Simulation summary

monoclinic calcium tin platinum oxide (Ca2SnPtO6) (space group C2/m) by DFT-r2SCAN (remark: doubtful) => mean electron mass 1.17 m_e
IrRh3P4S4 (space group R3) by MACE-MPA-0 (machine-learned potential) => energy of formation -0.7 eV/atom
orthorhombic indium germanide (In5Ge) (space group Cmmm), using the In5Sn cell parameters by DFT-HSE06 => density of states within about 0.2 eV of the Fermi level 0.423 states/eV per atom
Zr4W (space group I4/m), on the lattice of Ti4W by r²SCAN+rVV10 => density of states within about 0.2 eV of the Fermi level 1.014 states/eV per atom
Ag3In3TeSe5 (space group Cm) by optB88-vdW (remark: doubtful: it includes the strain energy of another functional's geometry) => energy of mixing from AgInSe2 and AgInTe2 in the R-3m structure 5.013 meV/atom
orthorhombic VRu2 intermetallic (space group Immm), (100)-plane biaxial strain: +1.6% by MACE-MPA-0 (machine-learned potential) => volume 14 Å³/atom
VNi2Si3 (space group P-4m2) by DFT-PBEsol => energy of formation -0.4 eV/atom
triclinic Pd2Au8InSn intermetallic (space group P-1) by DFT-HSE06 => volume 18 Å³/atom
tetragonal strontium tin silver nitride (Sr2SnAgN) (space group P4/mmm) by DFT-PBEsol => energy of formation -0.3 eV/atom
rhombohedral lithium scandium niobium oxide (LiSc2NbO6) (space group R3), (0001)-plane biaxial strain: +1.5% by r²SCAN+rVV10 => calculated smallest direct gap 4.364 eV
trigonal silver zirconium selenide (AgZrSe2) (space group P-3m1) by HISS => lowest optical phonon at the zone centre (negative if imaginary) 49.74 cm⁻¹
orthorhombic MoCoPt2 intermetallic (space group Cmcm) by DFT-r2SCAN => density 15.87 g/cm³, mean distance to the nearest neighbour 2.674 Å, lattice constant a 5.376 Å, lattice constant b 9.672 Å, lattice constant c 4.388 Å, mean distance from Co to its 12 nearest neighbours 2.712 Å
rhombohedral Sr4N2BrI (space group R-3m) by DFT-PBEsol => static permittivity 16
tetragonal RuCuZn intermetallic (space group P4/nmm), using the RuCuAl cell parameters by MS-B86bl => density of states within about 0.2 eV of the Fermi level 0.283 states/eV per atom
ScRhFeCd (space group F-43m) by DFT-PBEsol (remark: without LO-TO splitting) => top optical phonon 221 cm-1
monoclinic GeP (space group C2/m) by rVV10 => volume 23 Å³/atom